First-principles data

scheelite HfGeO4, +2.4% strain along [100], no Poisson relaxation | DFT-PBEsol | calculated smallest direct gap 3.988 eV
AsF4 (space group P1, No. 1) | HSE06+D3(BJ) | calculated band gap 6.57 eV
HfSeH2 (space group R3m, No. 160) | DFT-r2SCAN | volume 11.9 Å³ per atom
GeSi3 (space group Cc), -3% uniaxial strain along [100] | Tersoff (force field) | energy relative to the unstrained cell 5.662 meV/atom | uniaxial stress, positive in tension -3.143 GPa
Ba2EuCaMg2 (space group I4/mmm, No. 139) | DFT-HSE06 (remark: not the ground state) | volume 44.1 Å³ per atom
LiTlO2 (space group P3m1, No. 156) | DFT-PBEsol (remark: doubtful) | static dielectric constant 17.2
InAl3Sb4 (space group P-43m, No. 215), at 1 GPa | evGW0@r2SCAN | calculated band gap 1.54 eV
Zr2InC (space group R3m, No. 160) | mBEEF | density of states within about 0.2 eV of the Fermi level 0.271 states/eV per atom | mean Fermi velocity 5.820 10⁵ m/s